Computed values

CdCaF4 (No. 123) by r²SCAN → heat of formation -3.38 eV/atom
KAuTe (P-6m2) by r²SCAN → heat of formation -0.77 eV/atom
Ti2MgSe4 (No. 227) by r²SCAN → heat of formation -1.34 eV/atom
calcium metaniobate (No. 26) by r²SCAN → heat of formation -3.09 eV/atom [expt.: CaNb2O6 (Pbcn): formation enthalpy -3.0807 eV/atom (298 K)]